DFT results

Q: What does RPBE//r2SCAN+rVV10 give for iridium (111) surface, bare before adsorption, with 5.2 × 10¹⁴ N atoms/cm² adsorbed (cell area 0.76 nm²) (remark: r2SCAN+rVV10 missed its lab check on level shifts)?
A: The work function is 5.72 eV and the change in work function from the unmodified surface is 0.36 eV.

Q: What does rev-vdW-DF2 give for an adlayer of atomic F on Al-terminated γ-TiAl(110) (1.37 nm² cell)?
A: The work function (0.7 per nm²) is 4.32 eV, the mean Bader charge per adsorbate (0.7 per nm²) is -1.00 e, the work function (11.0 per nm²) is 4.60 eV and the mean Bader charge per adsorbate (11.0 per nm²) is -0.92 e.

Task: estimate the RPBE//r2SCAN+rVV10 result for ruthenium (0001) surface, bare before adsorption, with 7.9 × 10¹⁴ S atoms/cm² adsorbed (cell area 0.76 nm²) (remark: r2SCAN+rVV10 missed its lab check on level shifts).
Answer: work function 4.90 eV and change in work function from the unmodified surface 0.10 eV

Task: estimate the r2SCAN+rVV10 result for molybdenum (100) surface, bare before adsorption, with 1.3 × 10¹⁴ Cl atoms/cm² adsorbed (cell area 0.79 nm²) (remark: a rebuilt layer, which a real surface needn't reach; r2SCAN+rVV10's magnetism here may be an artefact; this method missed its lab check on level shifts).
Answer: work function 4.35 eV and change in work function from the unmodified surface 0.20 eV

Task: estimate the rev-vdW-DF2 result for NH/CoSi2(110), Co/Si-terminated surface (A = 1.21 nm²) (remark: the surface itself rearranges; the thin slab's top layer has slid).
Answer: work function (15.7 per nm²) 2.62 eV and mean Bader charge per adsorbate (15.7 per nm²) -1.47 e

Q: What does r2SCAN+rVV10 give for an isolated Na atom on unsupported graphene with a divacancy whose rim has 4 C sites occupied by O (adsorption site, 70-atom periodic sheet)?
A: The work function (on the atom's side) is 3.08 eV.

Q: What does RPBE//r2SCAN+rVV10 give for NiAl(110) slab, initially bare, with H surface coverage of 1.1 atoms per square nanometre (cell area 0.92 nm²) (remark: r2SCAN+rVV10 missed its lab check on level shifts)?
A: The work function is 4.57 eV and the change in work function from the unmodified surface is -0.05 eV.

Task: estimate the r2SCAN+rVV10 result for coherently strained Ni on Ir(111) (3 ML thick).
Answer: work function 4.39 eV, shortest distance from the first layer to substrate Ir 2.58 Å, Bader charge per atom of the first layer 0.12 e, magnitude of the top layer's Hirshfeld spin moment per atom 0.89 μB and top layer's d-band centre relative to the Fermi level -1.61 eV

Q: What does RPBE on rescaled r2SCAN geometries give for a freestanding 0.7-nm-thick (110)-oriented thin film of Ta (space group Im-3m) (3 atomic layers thick, top surface covered by an ordered chlorine overlayer at 6.5 atoms nm⁻²) (remark: this method missed its lab check on elements' work functions)?
A: The work function (mean of the top and bottom faces) is 4.33 eV.

Q: What does r2SCAN+rVV10 give for pseudomorphic Al on monolayer WSe2 (2 monolayers)?
A: The work function is 4.12 eV, the shortest distance from the first layer to substrate Se is 2.64 Å, the Bader charge per atom of the first layer is 0.17 e and the magnitude of the top layer's Hirshfeld spin moment per atom is 0.00 μB.

Task: estimate the rev-vdW-DF2 result for F overlayer of adatoms on Al-terminated RuAl(100) (A = 1.07 nm²) (remark: the surface itself rearranges; may be far too high, as forms that rebuild the surface were set aside).
Answer: work function (20.5 per nm²) 6.13 eV, mean Bader charge per adsorbate (20.5 per nm²) -0.89 e, work function (21.4 per nm²) 6.11 eV, mean Bader charge per adsorbate (21.4 per nm²) -0.89 e, work function (22.3 per nm²) 5.92 eV and mean Bader charge per adsorbate (22.3 per nm²) -0.90 e

Task: estimate the rev-vdW-DF2 result for an adlayer of SiH3 on the Si-terminated (10-12) surface of NbSi2 (A = 1.53 nm²).
Answer: work function (5.2 per nm²) 4.49 eV, mean Bader charge per adsorbate (5.2 per nm²) -0.19 e, work function (6.5 per nm²) 4.66 eV, mean Bader charge per adsorbate (6.5 per nm²) -0.13 e, work function (7.8 per nm²) 4.64 eV and mean Bader charge per adsorbate (7.8 per nm²) -0.16 e

Q: What does r²SCAN give for a freestanding 0.76-nm-diameter nanowire oriented along the [110] direction of Al (space group Fm-3m) (8 atoms per unit cell) (remark: this method missed its lab check on elements' work functions)?
A: The work function is 4.30 eV.

Q: What does rev-vdW-DF2 give for an adlayer of CO on the Al-terminated (110) surface of Al3Ti (A = 1.4 nm²) (remark: the surface itself rearranges)?
A: The work function (6.4 per nm²) is 4.67 eV, the mean Bader charge per adsorbate (6.4 per nm²) is -1.29 e, the work function (8.6 per nm²) is 5.00 eV and the mean Bader charge per adsorbate (8.6 per nm²) is -1.43 e.

Q: What does rev-vdW-DF2 give for NO-covered Rh(111) (A = 1.01 nm²)?
A: The work function (7.9 per nm²) is 6.42 eV, the mean Bader charge per adsorbate (7.9 per nm²) is -0.40 e, the work function (9.9 per nm²) is 6.42 eV, the mean Bader charge per adsorbate (9.9 per nm²) is -0.38 e, the work function (11.9 per nm²) is 5.91 eV and the mean Bader charge per adsorbate (11.9 per nm²) is -0.34 e.

Q: What does r2SCAN+rVV10 give for pseudomorphic Co on Rh(111) (2 monolayers) (remark: the slab's magnetism may be an artefact)?
A: The work function is 4.49 eV, the shortest distance from the first layer to substrate Rh is 2.57 Å, the Bader charge per atom of the first layer is 0.19 e, the magnitude of the top layer's Hirshfeld spin moment per atom is 1.95 μB and the top layer's d-band centre relative to the Fermi level is -1.72 eV.

Task: estimate the PBEsol on rescaled r2SCAN geometries result for a freestanding 0.17-nm-thick (010)-oriented thin film of NiSi (space group Pnma) (1-atom-thick layer) (remark: this method missed its lab check on elements' work functions; as cut, the layer is separate chains rather than a bonded sheet; partly reconstructed from the ideal cut).
Answer: work function 4.89 eV

Q: What does RPBE on rescaled r2SCAN geometries give for a freestanding 0.96-nm-diameter nanowire oriented along the [100] direction of NTi (space group Fm-3m) (Ti16N16 per period, 32 atoms in total) (remark: this method missed its lab check on elements' work functions)?
A: The work function is 2.73 eV.

Task: estimate the rev-vdW-DF2 result for CO-covered Si-terminated tetragonal MoSi2(112) (A = 1.24 nm²) (remark: the surface itself rearranges).
Answer: work function (6.5 per nm²) 5.27 eV, mean Bader charge per adsorbate (6.5 per nm²) -0.73 e, work function (8.1 per nm²) 5.34 eV, mean Bader charge per adsorbate (8.1 per nm²) -0.72 e, work function (9.7 per nm²) 6.00 eV and mean Bader charge per adsorbate (9.7 per nm²) -0.74 e

Task: estimate the rev-vdW-DF2 result for a layer of atomically adsorbed hydrogen on the (131) face of C54 TiSi2 terminated by Si and Ti (indexed with a < b < c) (A = 1.11 nm²).
Answer: work function (8.1 per nm²) 4.36 eV, mean Bader charge per adsorbate (8.1 per nm²) -0.60 e, work function (10.9 per nm²) 4.37 eV, mean Bader charge per adsorbate (10.9 per nm²) -0.59 e, work function (13.6 per nm²) 4.50 eV and mean Bader charge per adsorbate (13.6 per nm²) -0.58 e

Q: What does r2SCAN+rVV10 give for initially bare Cu(110), after adsorbing 2.8 F per nm² (0.72 nm² cell) (remark: this method missed its lab check on level shifts)?
A: The work function is 5.52 eV and the change in work function from the unmodified surface is 0.98 eV.

Q: What does r²SCAN give for a free-standing 0.73 nm thick (111) film of W (space group Im-3m) (8 atomic layers) (remark: this method missed its lab check on elements' work functions; magnetic here, unlike the bulk, perhaps spuriously)?
A: The work function is 4.32 eV.

Task: estimate the rev-vdW-DF2 result for single Sc atom on freestanding 1H-TaS2 monolayer with one S vacancy in the top S layer (binding site reached from above, in-plane periodic sheet, 47 atoms per cell excluding the adatom).
Answer: work function (on the atom's side) 4.91 eV

Task: estimate the r2SCAN+rVV10 result for coherently strained Os on Al(100) (2 ML thick).
Answer: work function 5.32 eV, shortest distance from the first layer to substrate Al 2.67 Å, magnitude of the top layer's Hirshfeld spin moment per atom 0.75 μB and top layer's d-band centre relative to the Fermi level -1.55 eV